First-principles data

TaN (P-6m2), free-standing 1.3 nm thick (0001) film, 9 atomic layers, both faces Ta-terminated, with 6.7 H atoms/nm² adsorbed in an ordered layer on the top face, 300 K, current along [1-100]
functional: RPBE on rescaled r²SCAN geometries
remark: not checked against measurements; a slightly lower magnetic state may exist
width-normalised Sharvin conductance GSh/W: 5.05 G₀/nm
specific ballistic conductance Gb/A: 0.299 ×10¹⁵ S/m²
ballistic conductance per unit area relative to bulk: 7.23
fraction of bulk conductivity at the same constant scattering time: 5.99

IrAl (Pm-3m), Cd on Al's site
functional: DFT-r2SCAN
remark: not checked against measurements; the ideal crystal is unstable in this method
solution energy of Cd relative to bulk Cd and bulk Al: 2.50 eV

initially bare Ru(10-10), after adsorbing 4.4 I per nm², 0.92 nm² cell
functional: r²SCAN+rVV10
remark: from a provisional projection; r2SCAN+rVV10's magnetism here may be an artefact
mean I-Ru ICOHP for added I bonded to 2 Ru: -2.30 eV
ICOBI bond index of the I–Ru bonds, averaged over added I with Ru coordination number 2: 0.42

monoclinic HfO2 (P21/c), Zr_Hf–In_Hf, charge +1, spin 1, about C1 symmetry, nucleus: O with 2 Hf at 2.07 to 2.10 Å and 1 In at 2.08 Å, 2.77 Å from the atom with the most spin
functional: r²SCAN on HSE06 geometries
remark: in a test radical the isotropic part was over 25% off the all-electron value
¹⁷O Fermi contact term: -8.84 MHz
¹⁷O dipolar hyperfine coupling T (A∥ = a_iso + 2T): 4.22 MHz

amorphous SiO2 surface carrying 4.1 × 10¹⁴ OH/cm², band of the antisymmetric N-C stretch of CH2 bonded to C and N (mixed with the skeletal bend at CH2 bonded to two C; 2 modes per cell) at the reacting site after the step O-H* + SiMe3(NC4H8) → O-SiMe2(NC4H8)* + CH4, 1.5 nm² cell
functional: r²SCAN+rVV10
remark: not checked against measurements; one small patch, and a learned potential made the glass; the product may have lower forms
IIR per cell (E ⊥ surface): 32 km/mol

H-covered 4H-SiC(0001) face (H:Si = 1:1 in the top layer) after 9.2 H per nm² are replaced by I, removal of one surface atom as SiI3(g), 0.98 nm² cell
functional: rev-vdW-DF2//r²SCAN+rVV10
remark: not checked against measurements; a rebuilt layer, which a real surface needn't reach; an upper bound; on the hexagonally stacked one of this polytype's two terraces
ΔE_rem (minimum over sites found, any ligands supplied by the surface): 0.99 eV

layered hexagonal phase of ZnO containing lithium at 16.7% and gallium at 16.7% of the cation sites, constrained to stay flat, stress-free, one quasi-random Zn32Li8Ga8O48 cell
functional: r²SCAN+rVV10
ECN(Zn): 4.4
average length of bonds to Zn: 2.016 angstrom
ECN(Li): 4.3
average length of bonds to Li: 2.028 angstrom
ECN(Ga): 4.4
average length of bonds to Ga: 1.913 angstrom

the aqueous reaction S(O)2(OH)(OOH) + SiF(OH)2(CH2SiH3) → H2SO4 + SiF(OH)2(OCH2SiH3), undissociated molecules at 1 mol/L in pure water, no explicit solvent
functional: LC-ωPBE-D3(BJ)/SMD//B3LYP-D4
remark: checked against only a few measurements
ΔrG(25 °C): -321.9 kJ/mol